First-principles data

TaS2/monolayer PbI2 contact; r2SCAN+rVV10; unrelaxed interfacial cleavage energy: 0.205 J m-2; interface distance d: 3.476 Å; contact work function: 6.114 eV; change in vacuum level upon adsorption of the 2D material: -0.183 eV
Ti(10-11)/monolayer α-In2Se3 (octahedral In down) contact; r2SCAN+rVV10 (remark: the sheet didn't stay whole); unrelaxed interfacial cleavage energy: 6.038 J m-2; interface distance d: 1.179 Å; contact work function: 3.996 eV; change in vacuum level upon adsorption of the 2D material: 0.320 eV
Cd(0001)/monolayer GaTe contact; r2SCAN+rVV10; unrelaxed interfacial cleavage energy: 0.349 J m-2; interface distance d: 3.47 Å; contact work function: 3.935 eV; change in vacuum level upon adsorption of the 2D material: -0.092 eV
monolayer InSe on TiC(100); r2SCAN+rVV10; unrelaxed interfacial cleavage energy: 0.361 J m-2; interface distance d: 3.212 Å; contact work function: 4.638 eV; change in vacuum level upon adsorption of the 2D material: -0.033 eV